Computed values

DFT-r2SCAN gives an O atom (bonded to 1 In, 1 Ga and 1 Zn; 1.62 Å from the defect) at an O vacancy holding two H (charge +2; as one H on metal and a hydroxyl; the missing O was bonded to 2 In, 1 Ga and 1 Zn; nearest metals In at 2.0 Å, In at 2.2 Å, Ga at 2.2 Å, Zn at 2.9 Å and Ga at 3.4 Å) in amorphous In-Ga-Zn-O (In:Ga:Zn = 3:1:2) (remark: such values missed their lab check; a learned potential made the glass) a quadrupole coupling C_Q of ¹⁷O of 3.24 MHz and a field-gradient asymmetry η of 0.39.

r2SCAN+rVV10 gives BF3 adsorbed on bare Rh(111) (coverage 1.01 per nm², intact) (remark: this method missed its lab check) an adsorption energy (negative if bound) of -0.36 eV.

HSE06-D3(BJ) on r2SCAN+rVV10 geometries gives a Janus H-WSTe monolayer (S-W-Te, Te facing up) on a single MoSe2 layer in AbA BaB registry (stacking order: bottom → top, anions: uppercase, in-plane lattices: strained to match) (remark: not checked against measurements) an electrostatic potential step (vacuum above minus below) of 1500.6 mV.

DFT-PBEsol gives an adsorbed antimony cluster of 4 atoms on single-layer WS2 (minimum-energy configuration found, non-reacted with the surface) (remark: the same calculation in r2SCAN+rVV10 missed its lab check) a binding energy per atom against isolated adatoms (positive if bound) of 2.48 eV, an energy to detach one atom as an isolated adatom of 4.06 eV, a binding energy per atom against free atoms (positive if bound) of 2.68 eV and an energy to split into adsorbed clusters of 2 and 2 atoms of 3.45 eV.